GeSbSe3 [R-3]
functional: rev-vdW-DF2
volume per atom: 26.8 Å³/atom

BiGaRbH [P3m1], selenium at the bismuth position (Se_Bi), site fraction 1/9
functional: PET-OMAD-S (machine-learned potential)
substitution energy: -0.93 eV